{"compound": "Mg2SnSiN4", "space_group": "I-42m, No. 121", "method": "r2SCAN+D3(BJ)", "remark": "without LO-TO splitting", "highest optical phonon frequency at Γ [cm-1]": 791}
{"compound": "aluminium vanadate", "space_group": "C2/m, No. 12", "method": "HSE12", "Hill shear modulus [GPa]": 88.11, "Hill Young's modulus E_H [GPa]": 225.3, "ν_H": 0.278, "polycrystalline P-wave velocity [km s⁻¹]": 8.753, "v_t (polycrystal) [km s⁻¹]": 4.851, "θ_D from the mean sound velocity [K]": 735.0}
{"compound": "L12 PdCu3", "space_group": "Pm-3m, No. 221", "system": "pressurized to 3 GPa", "method": "DFT-LDA", "calculated VBM–CBM gap [eV]": 0.00, "measured": "PdCu3 (Fm-3m) at ambient pressure: band gap 0 eV (a metal, no gap)"}
{"compound": "MgTaCo2", "space_group": "P4/mmm, No. 123", "system": "+1.6% equibiaxial strain in (001)", "method": "DFT (PBEsol)", "volume per atom [A^3/atom]": 13.9}